Computed values

tetragonal ordered K₂Se₀.₅S₀.₅ [No. 123], (101) surface plane by DD-RSH-CAM, as a correction to r2SCAN -> ionisation energy by DD-RSH-CAM at the most stable face 4.67 eV, electron affinity by DD-RSH-CAM 0.13 eV
trigonal Mg₉(CN₂)₇(OH)₂F₂ [No. 164], (0001) surface plane by DD-RSH-CAM, as a correction to r2SCAN+rVV10 -> ionisation energy by DD-RSH-CAM at the most stable face 3.99 eV, electron affinity by DD-RSH-CAM 0.83 eV
K2Pb2O3 [I213], (301) surface by DD-RSH-CAM, as a correction to r2SCAN -> ionisation energy by DD-RSH-CAM at the most stable face 3.55 eV, electron affinity by DD-RSH-CAM 0.54 eV